Computed values

ordered Cd₀.₄Zn₀.₆S₀.₂Te₀.₈ (R3m, rhombohedral) by GGA-PBEsol → K_0 48 GPa
CoRu₅(101̄0) surface (R32, rhombohedral), film thickness 4.0 Å by r²SCAN → DOS within ~0.2 eV of E_F 1.101 states/eV per atom, spin polarization near E_F 4.16 %, maximum local spin moment 2.131 Bohr magnetons
Mo₃Ta₄(112̄0) surface (R3m, rhombohedral), film thickness 4.5 Å by EAM (force field) → γ_surf 2.12 J m-2
Au₄MgScZn₂ (R3̄m, rhombohedral), Mg_Zn⁰, 32-atom host supercell, chemical potentials taken from the elemental phases by r²SCAN → formation energy -0.63 eV
OsSbTa (F4̄3m, cubic) by DFT-LDA (remark: doubtful: it includes the strain energy of another functional's geometry) → formation energy per atom -0.23 eV per atom
Be₂MgP₂(112̄0) surface (P3̄m1, trigonal), film thickness 9.1 Å by HSE → mean nearest-neighbour (NN) spacing 2.238 Å, separation of the film's two opposite outermost atomic planes 7.472 Å, minimum nearest-neighbour distance 2.107 Å
Ga₃RhSi₂Y₃ (P6̄2m, hexagonal) by r2SCAN-L (remark: doubtful: it includes the strain energy of another functional's geometry) → formation energy per atom -0.79 eV per atom
Al₄O₁₁Y₄ (Pm, monoclinic) by DD-RSH-CAM → calculated gap between the highest occupied and lowest unoccupied levels 3.564 eV
Sc4As3Se (Cmmm), neutral Se vacancy, 32-atom cell by SG4 → DOS within ~0.4 eV of E_F 0.323 states/eV per atom
wolframite-type InVO4 (P2/c), Hf substituting for In, 1 in 4 by r²SCAN → calculated maximum bandgap in the neighbourhood of the Fermi energy 1.812 eV, calculated gap between the highest occupied and lowest unoccupied levels 0.000 eV
AgF₁₂Ta₂ (P1̄, triclinic) by SOGGA (remark: doubtful: it includes the strain energy of another functional's geometry) → formation energy per atom -2.73 eV per atom
SrPdAuSn2 (Cmme), Sb substituting for Sn (4-fold site), 1 in 12 by r²SCAN → cell parameter a 6.670 Å, b 6.665 Å, unit-cell edge length c 10.85 Å, avg. dopant–NN distance (4 neighbors) 2.701 Å, change in cell volume per atom 0.208 %
AgO₄Ru(010) surface (P1̄, triclinic), film thickness 9.6 Å by GGA-PBEsol → γ_surf 0.35 J m-2
N₆TaZr₅ (Pm, monoclinic) by GGA-PBEsol → DOS within ~0.4 eV of E_F 0.311 states/eV per atom
NaSnGaF6 (P312), neutral F vacancy, 27-atom cell by r2SCAN+rVV10 → total spin magnetic moment of the cell 1 Bohr magnetons, maximum local spin moment 0.172 Bohr magnetons
ordered In₀.₂Ga₀.₈P₀.₄Sb₀.₆ (Cm, monoclinic) by HSEsol → DOS within ~0.4 eV of E_F 0.011 states/eV per atom
Pb2O3 (Pnma), (001) surface, 5.9 Å film by HISS → electron affinity 3.46 eV
CLaRu₂Zn₂ (P4/mmm, tetragonal) by AM05 → DOS within ~0.4 eV of E_F 0.483 states/eV per atom
TiGeTe6 (C2/m), sheet, 2 layers by rVV10 → electron affinity 4.64 eV
CoFe₃Nb₂ (R3̄m, rhombohedral) by TM → DOS within ~0.4 eV of E_F 1.207 states/eV per atom, spin polarization near E_F -5.77 %, maximum local spin moment 1.392 Bohr magnetons
B₂CLaPt₂ (I4/mmm, tetragonal) by GGA-PBEsol → cell volume per atom 13.2 Å3/atom
InAlBP3 (Pmn21) by r²SCAN → cell parameter a 3.716 Å, b 11.44 Å, unit-cell edge length c 5.283 Å
GeNb₃Si₂Ti₃ (P6̄2m, hexagonal) by MACE-MPA-0 (machine-learned potential) → frequency of the lowest Γ-point optical mode (negative values denote imaginary frequencies) 138.6 1/cm
ordered HfS₀.₅Se₁.₅ (Pmn2₁, orthorhombic), atomically thin sheet, number of layers: 1 by HSE06+D3 → mean nearest-neighbour (NN) spacing 2.598 Å, geometric thickness (center to center of the outermost atoms) 3.156 Å, cell parameter a 3.713 Å, b 6.426 Å
CuF₃Na (Pnma, orthorhombic) by SevenNet-0+D3(BJ) (machine-learned potential) (remark: doubtful: it relaxed to a cell whose proportions differ from the given one's by over 8%) → formation energy per atom -2.02 eV per atom
GeMgMn(100) surface (P4/nmm, tetragonal), film thickness 5.7 Å by GGA-PBEsol → magnetic moment per atom 0.82 μB/atom
Fe5Ni6Si (C2/m), neutral Fe vacancy (next to 3 Fe, 8 Ni and 1 Si), 24-atom cell by GGA-PBEsol → average outward breathing displacement of the defect's nearest neighbours -0.021 Å, largest displacement of a host atom 0.086 Å
GaLa₂Ni₂ (C2/c, monoclinic), Zn_Ga, sublattice concentration 1/6 by GGA-PBEsol → DOS within ~0.4 eV of E_F 0.749 states/eV per atom
Ca₆O₄S₄V (I4/mmm, tetragonal) by PET-OMat-S (machine-learned potential) → largest normal-mode wavenumber at the simulation cell's Brillouin-zone center 446.9 1/cm
Cr₂MoN₄Nb (P3m1, trigonal), C_N (next to 3 Cr and 3 Nb), sublattice concentration 1/16 by DFT-LDA → DOS within ~0.4 eV of E_F 0.516 states/eV per atom
Ge₂Mn₆P(101̄0) surface (P6̄2m, hexagonal), film thickness 10.9 Å by HSE (remark: doubtful: it includes the strain energy of another functional's geometry) → γ_surf 1.23 J m-2
CoNi₄Pt₃ (Cm, monoclinic), Ga_Pt (site 3 of 3), sublattice concentration 1/12 by HSE → DOS within ~0.4 eV of E_F 0.297 states/eV per atom, spin polarization near E_F -26.63 %, total spin magnetic moment of the cell 26.53 Bohr magnetons, maximum local spin moment 2.312 Bohr magnetons